Crystal  Space group  Case  Functional  Result  measured
CrO6ScV2  P1, #1  -  r2SCAN+U  ρ_calc 4.69 g/cm³; E_hull (compound itself excluded from the hull) 34 meV/atom  -
Ca3Ge4Ir4  I-43m, #217  -  r2SCAN  ρ_calc 8.99 g/cm³; E_hull (compound itself excluded from the hull) -15 meV/atom; energy of cohesion 5.32 eV atom⁻¹; Fermi-level density of states 0.59 per eV per atom  -
Cr2InO8Tl  C2/m, #12  -  r2SCAN  ρ_calc 4.63 g/cm³; E_hull (compound itself excluded from the hull) -46 meV/atom; energy of cohesion 4.60 eV atom⁻¹  -
titanyl fluoride  P4mm, #99  -  r2SCAN+rVV10  ρ_calc 2.99 g/cm³; E_hull (compound itself excluded from the hull) 89 meV/atom; energy of cohesion 5.88 eV atom⁻¹  TiOF2 (cubic, Pm-3m): density = 3.09 g/cm³ (X-ray diffraction)
Ba2Bi2CaMn2O2  I4/mmm, #139  -  r2SCAN  ρ_calc 6.66 g/cm³; E_hull (compound itself excluded from the hull) 50 meV/atom; energy of cohesion 4.18 eV atom⁻¹  -
BeCs2K2P2  R-3m, #166  -  LAK  ρ_calc 2.67 g/cm³; E_hull (compound itself excluded from the hull) 11 meV/atom  -
FeMn2NbO6  R3, #146  -  r2SCAN+U  ρ_calc 5.27 g/cm³; E_hull (compound itself excluded from the hull) 36 meV/atom  -
K2Se3Zr  C2/m, #12  -  PBE  ρ_calc 3.83 g/cm³; E_hull (compound itself excluded from the hull) 13 meV/atom; energy of cohesion 3.99 eV atom⁻¹  -
HgI4Tl2  Pnma, #62  -  r2SCAN+rVV10  ρ_calc 6.37 g/cm³; E_hull (compound itself excluded from the hull) 53 meV/atom; energy of cohesion 2.13 eV atom⁻¹  -
BaB2Se6  Cmce  -  PBE  ρ_calc 4.42 g/cm³; E_hull (compound itself excluded from the hull) 3 meV/atom; energy of cohesion 3.93 eV atom⁻¹  -
Na2PtO2  Immm  -  PBE  ρ_calc 6.58 g/cm³; energy of cohesion 3.82 eV atom⁻¹  -
B4Mn2Nb  Immm, #71  -  r2SCAN  ρ_calc 6.58 g/cm³; E_hull (compound itself excluded from the hull) -14 meV/atom; energy of cohesion 5.98 eV atom⁻¹; Fermi-level density of states 0.25 per eV per atom  -
Br9Rb7  P2/m, #10  -  r2SCAN+rVV10  ρ_calc 3.86 g/cm³; E_hull (compound itself excluded from the hull) 22 meV/atom; energy of cohesion 2.93 eV atom⁻¹  -
Mg13Ni2Pb2  I4/mmm  no spin  r2SCAN  ρ_calc 3.91 g/cm³; energy of cohesion 2.26 eV atom⁻¹; Fermi-level density of states 0.29 per eV per atom  -
chalcopyrite silver thioaluminate  -  -  r2SCAN  ρ_calc 3.89 g/cm³; energy of cohesion 4.01 eV atom⁻¹  density = 3.94 g/cm³ (chalcopyrite)
L12 zirconium trialuminide  Pm-3m, #221  -  PBE  ρ_calc 4.13 g/cm³; E_hull (compound itself excluded from the hull) 27 meV/atom; energy of cohesion 4.58 eV atom⁻¹; Fermi-level density of states 0.45 per eV per atom  ZrAl3 (tetragonal, I4/mmm): density = 4.1 g/cm³
copper(II) diselenite  C2/c, #15  -  r2SCAN  ρ_calc 4.39 g/cm³; E_hull (compound itself excluded from the hull) -16 meV/atom; energy of cohesion 3.67 eV atom⁻¹  -
BaCuSF  P4/nmm  -  r2SCAN  ρ_calc 5.51 g/cm³; E_hull (compound itself excluded from the hull) -11 meV/atom; energy of cohesion 4.72 eV atom⁻¹  -
AcCdInO4  P4/nmm, #129  -  r2SCAN  ρ_calc 7.61 g/cm³; E_hull (compound itself excluded from the hull) 265 meV/atom; energy of cohesion 4.71 eV atom⁻¹; Fermi-level density of states 0.08 per eV per atom  -
ordered In0.5Ga0.5Se  R3m, #160  -  r2SCAN+rVV10  ρ_calc 5.28 g/cm³; E_hull (compound itself excluded from the hull) 29 meV/atom; energy of cohesion 3.41 eV atom⁻¹  -
Ir5La  P6/mmm, #191  -  r2SCAN  ρ_calc 17.11 g/cm³; energy of cohesion 6.90 eV atom⁻¹; Fermi-level density of states 1.24 per eV per atom  -
LiAlSiO4  C2221  -  r2SCAN  ρ_calc 2.60 g/cm³; E_hull (compound itself excluded from the hull) 47 meV/atom; energy of cohesion 6.02 eV atom⁻¹  LiAlSiO4 (α-eucryptite): density = 2.63 g/cm³ (natural mineral, specific gravity)
CrNa2Te2  Immm, #71  -  r2SCAN  ρ_calc 3.45 g/cm³; E_hull (compound itself excluded from the hull) 132 meV/atom; energy of cohesion 2.76 eV atom⁻¹  -
Cu3Pd2Pt4Zn3  P4/mmm, #123  spin-restricted  r2SCAN  ρ_calc 13.94 g/cm³; energy of cohesion 4.33 eV atom⁻¹; Fermi-level density of states 0.31 per eV per atom  -
Au3Bi2NaRb2  P21/m, #11  -  r2SCAN+rVV10  ρ_calc 8.22 g/cm³; E_hull (compound itself excluded from the hull) 22 meV/atom; energy of cohesion 2.78 eV atom⁻¹  -
CrGdS3  Cmcm, #63  -  PBE  ρ_calc 5.40 g/cm³; E_hull (compound itself excluded from the hull) 22 meV/atom; energy of cohesion 4.79 eV atom⁻¹  CrGdS3 (monoclinic, P21/c): density = 5.29 g/cm³ (X-ray density)
CrS2Tl  R3m, #160  -  r2SCAN  ρ_calc 6.42 g/cm³; E_hull (compound itself excluded from the hull) 10 meV/atom; energy of cohesion 3.71 eV atom⁻¹  -
LiS2Y  R-3m, #166  -  PBE  ρ_calc 3.25 g/cm³; E_hull (compound itself excluded from the hull) -42 meV/atom; energy of cohesion 4.86 eV atom⁻¹  -
Rb2SrMgP2  Ibam  -  r2SCAN+rVV10  ρ_calc 3.05 g/cm³; E_hull (compound itself excluded from the hull) 48 meV/atom; energy of cohesion 2.89 eV atom⁻¹  -
HgBr2  Cmc21  -  r2SCAN+D4  ρ_calc 6.08 g/cm³; E_hull (compound itself excluded from the hull) -135 meV/atom  density = 6.08 g/cm³ (orthorhombic)
Ni3Se4O10Cl2  C2/m  -  r2SCAN+U  ρ_calc 4.32 g/cm³; E_hull (compound itself excluded from the hull) -5 meV/atom  -
RbBa3N  P63/mmc  -  r2SCAN+rVV10  ρ_calc 3.17 g/cm³; energy of cohesion 2.78 eV atom⁻¹; Fermi-level density of states 0.77 per eV per atom  -